First-principles data

At the WC level, Sc4Ru3Ga [R-3m] (remark: doubtful: it includes the strain energy of another functional's geometry) shows an energy of formation of -0.63 eV per atom.
According to HSE06 hybrid DFT, the Ti₄IrAu(110) surface [P4/mmm, #123] (4.3 Å film) has a density of states within about 0.2 eV of the Fermi level of 0.805 states/eV per atom.
At the MGGAC level, a vanadium dopant on a gallium site in GaAs (1 in 16) shows a net spin moment of the cell of 2.002 μB and a largest spin moment on one atom of 1.979 μB.
According to r2SCAN meta-GGA, the AgZn₂AlSe₄(100) surface [I-42m, #121] (8.6 Å film) has a surface energy of 0.66 J/m².
At the SOGGA level, Mg₅In₂Ga [I4/mmm, #139] shows a density of states within about 0.2 eV of the Fermi level of 0.410 states/eV per atom.
According to r2SCAN meta-GGA, the ordered LaAs₀.₅Sb₀.₅(11-20) surface [P6₃/mmc, #194] (4.4 Å film) has an electron affinity of 2.89 eV.
At the SOGGA level, Ti₄Fe₂As₃ [Amm2, #38] shows a density of states within about 0.2 eV of the Fermi level of 0.816 states/eV per atom, a spin polarisation near the Fermi level of -17.56 % and a largest spin moment on one atom of 1.471 μB.
According to PET-OMat-S (machine-learned potential), K₂Sb₂STe₃ [P1, #1] has a shear modulus (Hill average) of 5.59 GPa, a Young's modulus (Hill average) of 14.35 GPa, a highest zone-centre vibration of the computed cell of 322.0 cm⁻¹, a Poisson's ratio (Hill average) of 0.283, a longitudinal speed of sound in a polycrystal of 2.189 km/s and a transverse speed of sound in a polycrystal of 1.205 km/s.
At the r²SCAN+SOC level, a neutral vacant barium site (VBa) in BaRhAl₆ [P4/mmm, #123] (32-atom cell) shows a density of states within about 0.4 eV of the Fermi level of 0.402 states/eV per atom.
At the MACE-MPA-0 (machine-learned potential) level, GdYPd₆In [P3m1, #156] shows an energy of formation of -0.74 eV per atom.
At the SG4 level, a palladium dopant on a platinum site (PdPt) in SrPtAl₆ [P4/mmm, #123] (1 in 4) shows a density of states within about 0.4 eV of the Fermi level of 0.294 states/eV per atom.
At the DFT-LDA level, the Ta₂NbVN₄(11-20) surface [P-6m2, #187] (4.3 Å film) shows a work function of 3.81 eV.
According to AM05, an iridium dopant on a cadmium site (IrCd) in ilmenite CdSnO₃ [R-3, #148] (1 in 8) has a computed widest gap near the Fermi level of 1.158 eV and a computed gap between filled and empty levels of 0.000 eV. In the lab, undoped CdSnO3 (ilmenite, R-3) shows a band gap of 3.07 eV.
According to r²SCAN+SOC, a neutral Al vacancy (site 2 of 4) in Ti2TaRuAl4 [Pmm2] (32-atom cell, from the pure elements) (remark: doubtful: it includes the strain energy of another functional's geometry) has a defect formation energy of 2.90 eV.
At the r2SCAN meta-GGA level, Pb substituting for In (site 2 of 4) in In4GaAlSb6 [Pmm2] (1 in 8) shows a lattice constant a of 5.575 Å, a lattice constant b of 5.932 Å, a lattice constant c of 9.599 Å, a mean distance from the doped site to its 8 nearest neighbours of 3.287 Å and a change in volume per atom of 0.979 %.
At the HSE06 hybrid DFT level, the (11-20) surface of Ce2O2S [P-3m1] (3.9 Å film) (remark: doubtful) shows an electron affinity of 1.52 eV.
At the HISS+SOC level, the Zr₂AuAl₂(100) surface [P4/mbm, #127] (9.8 Å film) shows a density of states within about 0.2 eV of the Fermi level of 0.442 states/eV per atom.
At the r2SCAN meta-GGA level, PrAgPb [P6₃mc, #186] (remark: not the ground state) shows an energy of formation of -0.68 eV per atom.
At the MS-PBEl level, the HfFeP(100) surface [Pnma, #62] (9.3 Å film) (remark: doubtful: it includes the strain energy of another functional's geometry) shows a surface energy of 2.44 J/m².
At the r²SCAN+rVV10 level, MgSnGe₂O₆ [R3, #146] shows a computed smallest direct gap of 3.287 eV.
At the r2SCAN meta-GGA level, Hg substituting for Al in AlSb [Pa-3] (1 in 16) shows a lattice constant a of 7.577 Å, a mean distance from the doped site to its 4 nearest neighbours of 2.832 Å and a change in volume per atom of 0.411 %.
According to HSE06 hybrid DFT, Mg₂CdO₃ [C2/c, #15] has a computed band gap of 2.92 eV.
According to r²SCAN+rVV10, a calcium dopant on a scandium site (CaSc) in ScGeTaO₆ [P4₂nm, #102] (1 in 4) has a computed widest gap near the Fermi level of 3.042 eV and a computed gap between filled and empty levels of 0.000 eV.
According to rVV10, TaSiTe [P4/nmm, #129] has a volume of 21.7 Å³ per atom.
At the r2SCAN meta-GGA level, ordered Ga₀.₂Al₀.₈N [I4/m, #87] shows a volume of 8.5 Å³ per atom.
According to MS1, Ge substituting for Al (site 4 of 6) in Co7Al12 [P-1] (1 in 24) (remark: doubtful: it includes the strain energy of another functional's geometry) has a substitution energy of 0.01 eV.
At the PBEsol+D3(BJ) level, AlSiP₃ [Pnma, #62] (remark: doubtful: it includes the strain energy of another functional's geometry) shows an energy of formation of -0.33 eV per atom.
At the r2SCAN meta-GGA level, the (100) surface of Mg3PdCu [Cmcm] (4.5 Å film) shows a surface energy of 1.02 J/m².
At the rev-vdW-DF2 level, a nanosheet of ordered W₀.₅Mo₀.₅Te₂ [Cmm2, #35] (1 layer) shows a mean electron mass of 0.41 electron masses.
At the DFT (PBEsol) level, a tin dopant on an antimony site (SnSb) (site 1 of 2) in Sc₄Sb₃Se [Cmmm, #65] (1 in 12) shows a density of states within about 0.4 eV of the Fermi level of 0.318 states/eV per atom.
According to PET-OMAD-S (machine-learned potential), Au₃InSb₂ [I4/mmm, #139] has a volume of 22.5 Å³ per atom.
At the HSE06 hybrid DFT level, Ca substituting for Y in YWN3 [P21/m] (1 in 8) (remark: doubtful: the k-mesh, or the interpolation on it, may be too coarse) shows a computed widest gap near the Fermi level of 2.480 eV.